Computed values

GaAl2As2Sb in P3m1 was studied in r2SCAN, where its computed largest eigenvalue gap in the neighborhood of the Fermi level equals 0.363 eV and its computed E_LUMO − E_HOMO equals 0.363 eV.
Within r2SCAN, In2AlSb3 in I-4m2 is found to have a computed largest eigenvalue gap in the neighborhood of the Fermi level of 0.607 eV and a computed E_LUMO − E_HOMO of 0.607 eV.